When magnesium incorporated on the copper sublattice (MgCu) in T′-phase La2CuO4 (1 in 5) is calculated with optPBE-vdW (remark: doubtful: it includes the strain energy of another functional's geometry), the substitution energy is -3.45 eV.